- AgBr6CsY [C2, No. 5]: r2SCAN+rVV10 effective mass of holes in the b direction 13 m_0, m_h* (⊥ bc plane) 28 m_0, m*_h,∥c 30 m_0
- Ta3PoI7 [P3m1]: r2SCAN + SOC valence-band spin-splitting energy 24 meV, linear spin-splitting coefficient for holes 0.27 eV Å, SOC-induced conduction-band spin splitting 6 meV, conduction band spin splitting parameter α_c 0.12 eV Å